Calculated properties

r2SCAN predicts that the v_N–B_Ga pair in wurtzite gallium(III) nitride (charge +3, Cs symmetry, local vibrational mode: the 8th highest of 9, in a phonon gap) has a fractional contribution of the defect's boron atom to the kinetic energy of the mode of 0.22, a KE(N)/KE(mode) for N at 1.52 Å from defect B (higher ratio of 2 such atoms) of 0.21, a mode kinetic energy fraction on N at 1.53 Å from the defect's B of 0.20, a mode kinetic energy fraction on N at 1.52 Å from the defect B atom (lower value of 2 such neighbors) of 0.16 and an angle between the c axis and the displacement of the defect B atom of 32 deg.